First-principles data

crystal & symmetry & system & method & remark & result \\
\hline
Si(100)-(2×1), with one H on each dimer atom & - & surface Si atom (bonded to 2 H and 2 Si; 0.1 Å above the adsorbate-free surface's top heavy atom) beside reacted F2 (split into 2 × F (on Si)), coverage 0.85 per nm² & r²SCAN on r²SCAN+rVV10 geometries & other products may be lower & Bader charge on Si in the ground state 1.30 e; Bader charge on core-ionised Si, counting the hole's positive charge 0.03 e \\
alpha-quartz SiO2 & P3221 & As on O's site, charge -1 & r2SCAN & - & q_Bader(Si) averaged over 2 atoms 2.2 Å from the defect center 2.83 e; q_Bader(O) averaged over 2 atoms 3.0 Å from the defect center -1.63 e; Si Bader charge (one atom, 3.0 Å from the defect center) 3.22 e; q_Bader(O) averaged over 4 atoms 3.1 Å from the defect center -1.63 e; O Bader charge (one atom, 3.2 Å from the defect center) -1.63 e; q_Bader(O) averaged over 2 atoms 3.3 Å from the defect center -1.62 e \\